Simulation summary

Compound	Space group	Case	Theory	Remark	Result	lab value
La$_{3}$In$_{3}$Sc$_{2}$O$_{12}$	R3, #146	-	vdW-DF2	-	calculated band gap 2.45 eV	-
Rb2K2LiAgAs2	P-1	-	HSE06 hybrid DFT	doubtful	hole mass (harmonic mean over directions) 3.840 m_e	-
PbSnSSe	Cm, #8	-	r2SCAN meta-GGA	-	hole mass (harmonic mean over directions) 0.432 m_e	-
(101)-oriented RhCu$_{4}$Zn$_{5}$ surface	P4/mmm, #123	slab thickness = 11.6 Å	r²SCAN+SOC	doubtful	density of states within about 0.2 eV of the Fermi level 0.301 states/eV per atom	-
AuGaS$_{2}$	Cc, #9	-	r2SCAN meta-GGA	-	energy of formation -0.54 eV/atom	-
NbWMo$_{2}$	Fm-3m, #225	Mo$_\text{W}^{0}$, 32-atom cell, chemical potentials of the pure elements	r2SCAN meta-GGA	-	defect formation energy 0.08 eV	-
TiW$_{2}$	I4/mmm, #139	-	rev-vdW-DF2	-	density of states within about 0.2 eV of the Fermi level 0.966 states/eV per atom; mean Fermi velocity 4.322 10⁵ m/s	-
UGeTe	I4/mmm, #139	-	DFT (PBEsol)	-	density of states within about 0.4 eV of the Fermi level 2.098 states/eV per atom; spin polarisation near the Fermi level 73.65 %; largest spin moment on one atom 1.644 μB	ordered moment = 1.5 μB (UGeTe type, for U)